| formula | case | theory | remark | thermochemical threshold energy at 0 K [eV] |
|---|---|---|---|---|
| gas-phase dissociative ionization e⁻ + Cu(nacnac)(CO) → Cu(nacnac)⁺ + CO + 2 e⁻ | nacnac: N,N'-dimethyl-2,4-pentanediiminato | ωB97M-V//ωB97X-D3(BJ) | not checked against measurements | 7.86 |
| electron-induced cleavage of a free NbF<sub>5</sub>(CO) molecule into neutral NbF<sub>5</sub>, the CO⁺ fragment ion and 2 outgoing electrons | - | ωB97M-V//ωB97X-D3(BJ) | not checked against measurements | 14.53 |
| fragmentation of an isolated Sb(CF<sub>3</sub>)<sub>2</sub> molecule into Sb(CF<sub>3</sub>)⁻ and CF<sub>3</sub> upon electron attachment | - | ωB97M-V//ωB97X-D3(BJ) | not checked against measurements | 0.37 |
| fragmentation of an isolated AsCl<sub>2</sub>(NCO) molecule into AsCl<sub>2</sub>⁻ and NCO upon electron attachment | - | B2GP-PLYP-D3(BJ)//ωB97X-D3(BJ) | not checked against measurements; a ground state's spin is unsure | 1.65 |